DFT results

We ran r2SCAN on LuSeH (P6̄m2) and found that its GH is 71.66 GPa, its Young's modulus E in the Hill approximation is 170.4 GPa, its C11 is 186.4 GPa, its C12 is 52.06 GPa, its C13 is 35.90 GPa and its C33 is 201.4 GPa.
We ran PET-MAD-S 1.6 (machine-learned potential) on In₃AsS₂ (Immm) and found that its GH is 30.38 GPa, its Young's modulus E in the Hill approximation is 77.04 GPa, its VRH Poisson's ratio is 0.268, its longitudinal wave speed cL in a polycrystal is 4.024 km s⁻¹, its aggregate shear-wave velocity VS is 2.265 km s⁻¹ and its Debye temperature from elastic constants is 265.4 K.